Calculated properties

Within optB88-vdW//rev-vdW-DF2, MoO(OH)Br2 adsorbed on Si-terminated hexagonal MoSi2(10-11) (remark: the same calculation in rev-vdW-DF2 missed its lab check) is found to have a formation energy (against Mo(s), HBr(g), H2O(g) and H2(g)) of -4.15 eV.

Ru(dmbd) adsorbed on Al-terminated RuAl(100) (dmbd: 2,3-dimethylbutadiene) was studied in RPBE//rev-vdW-DF2 (remark: the same calculation in rev-vdW-DF2 missed its lab check), where its formation energy (against Ru(s), CH4(g) and H2(g)) equals 6.06 eV.

interstitial hydrogen near the interface of a pseudomorphic Si0.75Ge0.25 layer on Si(001) (4.1 Å into the Si from interface 1, bonded to 2 Si at charge +1, bonded to 1 Si at charge -1, Fermi level at the VBM of Si0.75Ge0.25, against H2 molecules) was studied in HSE06 (remark: one site in one model; not checked against measurements), where its formation energy (charge 0) equals 1.78 eV and its formation energy (charge -1) equals 2.17 eV.

CH3CH2O_ads on ruthenium (0001) was studied in RPBE//rev-vdW-DF2 (remark: the same calculation in rev-vdW-DF2 missed its lab check), where its formation energy (against CH4(g), H2O(g) and H2(g)) equals 1.83 eV.

interstitial O in loosely packed, low-density amorphous InGaZnO4 (4.75 g/cm³) (at a site where it rests at charge 0 as a peroxide ion, with O bonded to Ga at 1.86 Å, and O bonded to Zn at 1.97 Å, In at 2.14 Å, Fermi level at the conduction band minimum, against ½O2) was studied in r2SCAN (remark: a learned potential made the glass; not checked against measurements, and a related check on crystals missed; one site in one model), where its formation energy (charge 0) equals 0.76 eV and its formation energy (charge -2) equals -0.90 eV.

CHCC_ads on rhodium (211) was studied in optB88-vdW//rev-vdW-DF2 (remark: the same calculation in rev-vdW-DF2 missed its lab check), where its formation energy (against CH4(g) and H2(g)) equals 3.49 eV.

amorphous In-Zn-O (In:Zn = 1:5) containing one interstitial O2 molecule (at a site beside a void where it rests at charge 0 as a triplet O2 molecule, with O bonded to In at 2.62 Å, and O bonded to Zn at 2.44 Å, Fermi level at the conduction band minimum, against O2 gas) was studied in HSE06 (remark: a learned potential made the glass; not checked against measurements, and a related check on crystals missed; without dispersion; one site in one model; includes a lasting rearrangement of the glass), where its formation energy (charge -1) equals -0.43 eV and its formation energy (charge -2) equals -0.95 eV.

atomic Si adsorbed on Si/Ti-terminated Ti5Si3(0001) was studied in r2SCAN+rVV10//rev-vdW-DF2 (remark: the same calculation in rev-vdW-DF2 missed its lab check; run without spin, with rev-vdW-DF2's change with spin added; the program warned about an electronic state), where its formation energy (against SiH4(g) and H2(g)) equals -0.38 eV.

Within optB88-vdW//rev-vdW-DF2, CH3CHCH adsorbed on Co(0001) (remark: the same calculation in rev-vdW-DF2 missed its lab check) is found to have a formation energy (against CH4(g) and H2(g)) of 2.27 eV.

Within HSE06 (relaxed in HSE06), the chlorine-on-oxygen substitutional defect in amorphous indium-gallium-zinc oxide (In:Ga:Zn molar ratio of 4:2:3) (mean over sites, Fermi level at the conduction band minimum, against ½Cl2 and ½O2) (remark: a learned potential made the glass; not checked against measurements) is found to have a formation energy (charge +1) of 1.76 eV.

N adatom on Ni/Si-terminated NiSi(111) was studied in rev-vdW-DF2 (remark: this method missed its lab check), where its formation energy (against NH3(g) and H2(g)) equals 0.13 eV.

a N2_i molecule in a-In-Ga-Zn-O at an In:Ga:Zn atomic ratio of 1:2:1 (at a site beside a void where it rests at charge 0 as an N2 molecule, with N bonded to no metal, and N bonded to no metal, Fermi level at the conduction band minimum, against N2 gas) was studied in DD-PBE0 (remark: a learned potential made the glass; not checked against measurements; without dispersion; one site in one model), where its formation energy (charge 0) equals 1.02 eV.

substitutional N on the O site in amorphous In-Zn-O (In:Zn = 1:1) (at an O site originally bonded to Zn at 1.86 Å, Zn at 1.88 Å, In at 2.07 Å, Fermi level at the conduction band minimum, against ½N2 and ½O2) was studied in DD-PBE0 (remark: a learned potential made the glass; not checked against measurements, and a related check on crystals missed; one site in one model), where its formation energy (charge +1) equals 5.45 eV and its formation energy (charge -1) equals 3.89 eV.

Within DD-PBE0, amorphous Ga-Zn-O (Ga:Zn = 2:1) containing one interstitial O2 molecule (at a site beside a void where it rests at charge 0 as a triplet O2 molecule, with O bonded to no metal, and O bonded to Zn at 2.49 Å, Fermi level at the conduction band minimum, against O2 gas) (remark: a learned potential made the glass; not checked against measurements, and a related check on crystals missed; without dispersion; one site in one model) is found to have a formation energy (charge 0) of 0.83 eV, a formation energy (charge -1) of -1.37 eV and a formation energy (charge -2) of -3.35 eV.

Within r2SCAN, Cl_i in a-In-Zn-O (In:Zn = 5:1) (mean over sites, Fermi level at the conduction band minimum, against ½Cl2) (remark: a learned potential made the glass; not checked against measurements) is found to have a formation energy (charge -1) of -0.50 eV.

CHCHO adsorbed on Ir(111) was studied in RPBE//rev-vdW-DF2 (remark: the same calculation in rev-vdW-DF2 missed its lab check), where its formation energy (against CH4(g), H2O(g) and H2(g)) equals 3.01 eV.